At the MACE-MPA-0 (machine-learned potential) level, GaIn3Se4 (space group Cmmm) (under uniaxial strain of +3% in the [001] direction) shows a V/N of 25.6 Å³ per atom.
At the MACE-MPA-0 (machine-learned potential) level, Ba2GaTaO6 (space group P4/mmm) (remark: without LO-TO splitting) shows a highest Γ-point phonon frequency of 675 cm-1.
According to PBEsol, Zn2Hg3MgS6 (space group P3m1) has a computed electronic band gap of 0.34 eV.
According to SevenNet-l3i5 (machine-learned potential), SnGe3Si8 (space group P3m1) has a V/N of 22.3 Å³ per atom.